{"compound": "orthorhombic Ga₃AlAs₄", "space_group": "Pmm2", "system": "(100) biaxial strain, ε = +1%", "method": "PET-OMAD-S (machine-learned potential)", "remark": "without LO-TO splitting", "maximum zone-center phonon frequency (no LO-TO splitting) [cm^-1]": 348}
{"compound": "wurtzite ZnS", "space_group": "P6₃mc", "method": "DFT (PBEsol)", "volumetric mass density [g/cm^3]": 4.221, "average nearest-neighbor distance ⟨dNN⟩ [Å]": 2.317, "unit cell dimension a [Å]": 3.778, "lattice parameter c [Å]": 6.201, "average nearest-neighbor distance at the 4-coordinate S site [Å]": 2.318, "experimental value": "density = 4.09 g/cm³ (wurtzite 2H, X-ray density), a = 3.82, c = 6.26 Å (hexagonal)"}
{"compound": "orthorhombic InAl₃P₂As₂", "space_group": "Pmm2", "system": "external pressure of 1.5 GPa", "method": "DFT (PBE)", "calculated band gap [eV]": 1.16}
{"compound": "rhombohedral In₂GaAlO₆", "space_group": "R3", "method": "HSE06@PBE", "calculated band gap [eV]": 3.68}